Computed values

non-crystalline InGaZnO4 carrying 6.9 OH per nm² of surface, intact adsorbed SiMe3(NMe2), adsorption density 0.86 nm⁻² by r2SCAN on r2SCAN+rVV10 geometries (remark: one small patch, and a learned potential made the glass; the surface is metastable, as it has a lower form) => vacuum level (VL) shift due to the adsorbate, referenced to the adsorbate-free surface -0.32 eV